DFT results

Crystal & Symmetry & Case & Method & Remark & Specific surface energy [J/m^2] \\
\hline
Pt4Ni5(100) slab & I4/mmm & 15.6 Å film & PBEsol & - & 2.48 \\
Ba2ScO4(001) slab & I4/mmm & 6.6 Å film & r²SCAN & - & 0.55 \\
Sr2NbO4 & I4/mmm & (100) surface, 8.0 Å film & r²SCAN & - & 1.04 \\
Ti2MoAu(110) slab & P4/mmm & 11.3 Å film & r²SCAN & - & 2.04 \\
TaV2Ru(110) slab & F-43m & 6.5 Å film & TM & doubtful: it includes the strain energy of another functional's geometry & 3.26 \\
YMnAu4(110) slab & P4/mmm & 5.0 Å film & HSE06 & doubtful: it includes the strain energy of another functional's geometry & 0.84 \\
BaCaPt(001) slab & P4/nmm & 16.1 Å film & HSE06 & doubtful: it includes the strain energy of another functional's geometry & 0.28 \\
CaAuAs & P63mc & (11-20) surface, 6.6 Å film & HISS & doubtful: it includes the strain energy of another functional's geometry & 0.61 \\